DFT results

## 3C polytype of SiC (F-43m) with zinc substituting for 3.12% of the carbon at a dopant density of 1.5×10²¹ cm⁻³, periodic array of neutral dopants, at the undoped r2SCAN lattice, no spin-orbit coupling
TASK on r2SCAN geometries results
remark: not checked against measurements; the valence band edge is ill-defined
calculated average energy above E_V of the second-lowest minority-spin defect band in the gap: 2.02 eV
calculated E_bottom of the second-lowest minority-spin in-gap impurity band measured from the VBM: 1.93 eV
calculated top of the second-lowest in-gap impurity band (minority spin) vs. VBM: 2.20 eV
fractional occupancy of the second-lowest impurity band in the band gap, minority spin: 9 %
Zn site projection of the second-lowest impurity band in the minority-spin gap: 29 %
contribution of the neighbors of Zn to the second-lowest minority-spin impurity band in the gap: 29 %